With DFT-r2SCAN, we obtain for Cu-for-W substitution at the CSL interface of tetragonal WSi₂(110) and TiN(111) (Ti-terminated) (substituting on the most compressed W site, one solute atom per 0.71 nm², matched at 4:9 surface cells, rotated by 0.2°, TiN strained by 1.2% and 0.4%) (remark: not checked against measurements; an idealized interface, with no sites tried inside the TiN) a solute binding energy relative to a substitutional site in bulk WSi₂, negative if bound of -0.07 eV.

With DFT-PBEsol, we obtain for P substituting for W at the coincidence interface of tetragonal WSi2(110) with Ta-terminated WC-type TaN(0001) (one solute atom per 0.71 nm², matched at 4:9 surface cells, rotated by 0.2°, TaN strained by 3.1% and 2.3%) (remark: not checked against measurements; an idealized interface, with no sites tried inside the TaN) an E_seg at the most stable segregation site, relative to a substitutional site in bulk WSi₂ (negative if bound) of -3.38 eV.